Simulation summary

crystal  system  functional  remark  segregation energy from an interstitial site in bulk NiAl (negative if bound) (most stable site) [eV]
interstitial F at the Σ5 (210)[001] symmetric tilt grain boundary in CsCl-type NiAl  one solute atom per 0.73 nm²  DFT-PBEsol  not checked against measurements  -2.04